AlBNP (Pmm2) by PBE+D3(BJ) -> ΔHf -0.19 eV atom⁻¹
D019 Ti3Ga (P6_3/mmc), +0.75% strain applied along the [11-20] axis by PET-MAD-S 1.6+D3(BJ) (machine-learned potential) -> minimum optical phonon frequency ω_min at the Γ point (imaginary modes negative) 135.9 1/cm
Ga2PAs (Cm) by GGA-PBE -> ρ 4.579 g/cm³, ⟨dNN⟩ 2.415 Å, cell parameter a 20.66 Å, lattice parameter b 3.980 Å, c-axis length 6.885 Å, ∠(a, c) of the conventional cell 109.4 °
rock salt HfN by GGA-PBE (remark: without LO-TO splitting) -> ω_max(Γ) 473 1/cm
Pd2Ni3 (C2/m), no spin by PW91 (remark: doubtful) -> DOS near EF (about ±0.4 eV) 2.016 states/eV per atom
GeSi2 (P-3m1) by GW (G0W0 from PBE) -> calculated E_gap 0.93 eV
GeSb2Se2Te2, sheet, +1.5% biaxial strain in its plane by PET-OMAD-S (machine-learned potential) -> strain-induced change in total energy 2.078 meV per atom, avg. in-plane σ2D (tension > 0) 1.082 N/m
MgAl3B8 (Pmmm), +3.6% biaxial strain in the (001) plane, other dimensions held by r2SCAN meta-GGA -> DOS near EF (about ±0.4 eV) 0.113 states/eV per atom, strain-induced change in total energy 32.25 meV per atom, half-trace of the in-plane stress tensor (compression negative) 15.03 GPa
normal spinel MgIn2S4 by GGA-PBE (remark: doubtful: it includes the strain energy of another functional's geometry) -> ΔHf -0.85 eV atom⁻¹
In2SeS (P-6m2) by SevenNet-l3i5+D3(BJ) (machine-learned potential) -> C44 7.57 GPa, isotropic Poisson ratio (VRH) 0.334
Sc5In2N7 (C2/m), ε_biax = -2.25% in the (001) plane by SCAN (remark: doubtful) -> hole conductivity effective mass (directional harmonic mean) 0.513 m₀
ordered HgCl0.5I0.5 (I4mm), +2% strain applied along the [110] axis by r2SCAN+D3(BJ) -> atomic volume 32.6 Å3/atom
SnS2, sheet, +1.5% biaxial strain in its plane by GGA-PBEsol (remark: without LO-TO splitting) -> ω_max(Γ) 346 1/cm
rock-salt ZrN (Fm-3m), +1% uniaxial strain along [111] by GGA-PBEsol -> DOS near EF (about ±0.2 eV) 0.326 states/eV per atom, Fermi-surface average of vF 10.30 10⁵ m/s, strain-induced change in total energy 1.197 meV per atom, uniaxial stress σ (positive in tension) 3.312 GPa
CuTiO2 (R-3m) by GGA-PBEsol -> DOS near EF (about ±0.2 eV) 0.561 states/eV per atom, Fermi-surface average of vF 3.043 10⁵ m/s
rhombohedral BiAlO3, under +3.6% shear between [0001] and [1-100] by PBE+SOC -> calculated minimum vertical band gap 2.628 eV
MnCu7Sb4 (Amm2), +1% strain applied along the [001] axis by PET-OMat-S (machine-learned potential) -> atomic volume 16.7 Å3/atom
W4CoCu (R-3m) by GGA-PBEsol -> ΔHf 0.92 eV atom⁻¹
CaPd2As2 (I4/mmm), ε_biax = +2% in the (001) plane by GGA-PBEsol -> atomic volume 18.9 Å3/atom
ZrI2, two-dimensional structure by HSE06@PBE -> calculated E_gap 0.85 eV
Ga6SbAs5 (P3m1) by MACE-MPA-0+D3(BJ) (machine-learned potential) -> atomic volume 23.8 Å3/atom
Sc2Ti2O7 (C2/m) by r2SCAN meta-GGA -> atomic volume 13.2 Å3/atom
BaCaPd4Sb4 (I4/mmm), using the BaCaPd4As4 cell parameters by DFT-LDA -> DOS near EF (about ±0.2 eV) 0.304 states/eV per atom
NiCuSn (P3m1) by GGA-PBEsol -> ΔHf 0.12 eV atom⁻¹
ordered Sn0.5Ge0.25Si0.25 (Pmm2), ε_biax = +1.5% in the (001) plane by GGA-PBEsol (remark: doubtful) -> DOS near EF (about ±0.2 eV) 0.068 states/eV per atom
Na2Ba2H3F3 (P-4m2), at a pressure of 3 GPa by GGA-PBEsol -> calculated minimum vertical band gap 3.527 eV
Nb2Se3 (P2_1/m), -1.2% strain applied along the [100] axis by PET-OMAD-S (machine-learned potential) -> strain-induced change in total energy 0.838 meV per atom, uniaxial stress σ (positive in tension) -1.179 GPa
PtSTe (Cm), Pm-type order, 50% pairs of dissimilar atoms by DFT-LDA (remark: doubtful: it includes the strain energy of another functional's geometry) -> energy relative to the P21/m ordering -16.88 meV per atom
BaErFe4O7 (P1) by PBE+U -> atomic volume 14.3 Å3/atom
CaZrPd2Pb (Cmmm), at a pressure of 2 GPa by GGA-PBEsol -> atomic volume 20.2 Å3/atom
Li2NbTaO6 (R-3), R-3 order with 100% unlike pairs by revPBE (remark: doubtful: it includes the strain energy of another functional's geometry) -> ΔHf -2.48 eV atom⁻¹
SnCP2H5I3 (Amm2) by GGA-PBE -> ΔHf 0.01 eV atom⁻¹